First-principles data

With PET-OMat-S (machine-learned potential), we obtain for C₄Ga₄Mn₂MoTa₅ (#8) (dopants far apart) a pair binding energy (negative = bound) of 0.050 eV.